DFT results

We ran DFT-PBEsol on F solute at the bcc Mo Σ3 (110) twist boundary (solute concentration per unit boundary area: 1.19 nm⁻²) (remark: the same calculation in r2SCAN missed its lab check) and found that its E_seg at the most stable site (reference: most stable site in bulk Mo, negative = bound) is -0.68 eV.